DFT results

Formula  Symmetry  System  Functional  Remark  Result
UCoAs2  P4/nmm  -  r²SCAN  -  ΔHf -0.71 eV atom⁻¹
beta-V2N  P-31m  dilute Cr solute  GGA-PBEsol  -  ΔH_sol(Cr on V site) 0.27 eV; enthalpy of solution of Cr substituting for V at the solubility limit 0.27 eV; ΔV per Cr-for-V substitution -1.3 Å^3
Ti3N2  R-3c, rhombohedral  (01-15) facet  GGA-PBEsol  -  work function Φ 3.29 eV
PuNi3-type YIr3  -  -  r²SCAN  -  √⟨v_F²⟩ 2.67 10⁵ m/s; ωp,a 2.97 eV; plasma frequency along the b axis 2.97 eV; plasma frequency ωp along c 3.39 eV
HfTaC2  R-3m, rhombohedral  F interstitial  r²SCAN  -  binding energy of an extra fluorine atom to the host lattice -1.62 eV; relaxation volume of one F interstitial 11.0 Å^3; change in total magnetization of the cell upon insertion of one F atom 0.00 Bohr magnetons
Li2CuSn  F-43m, cubic  (110) facet  r²SCAN  -  surface formation energy 0.85 J/m^2
CsTb2Ag3Se5  Cmcm, orthorhombic  neutral missing Ag atom, Ag-rich growth conditions  r2SCAN+rVV10  -  E_f 0.58 eV
A15 Ta3Au  Pm-3n  (321) surface  r2SCAN+rVV10  -  work function Φ 4.13 eV
γ′-Ni3Al  Pm-3m  -  r²SCAN  -  average volume per atom 10.9 Å³/atom
La2FeO5  Pnma, orthorhombic  -  r2SCAN+U  the magnetic order is undecided  maximum local magnetic moment 3.24 Bohr magnetons; magnetization 0.38 T; absolute DOS spin polarization at EF 100 %; energy change from FM to the most stable non-FM ordering 1 meV per magnetic atom
Pt11SeS24  R-3  no spin  rev-vdW-DF2  -  ΔHf -0.36 eV atom⁻¹
Bi3ScS6  R-3  (11-20) surface  r2SCAN+rVV10  -  IP 5.62 eV
Ti4MnBi2  I4/mcm  -  r²SCAN  -  surface energy of the most stable facet and termination 0.54 J/m^2; Φ (lowest-energy face, lowest-energy termination) 4.57 eV
ZrNi4As2  P42/mnm, tetragonal  -  r²SCAN  -  ΔHf -0.57 eV atom⁻¹
rutile RhO2  -  neutral missing O atom, O-rich growth conditions  r²SCAN  -  E_f 3.15 eV
CdHfCl6  P-31c  -  r2SCAN+rVV10  -  net magnetization 0.00 μB per atom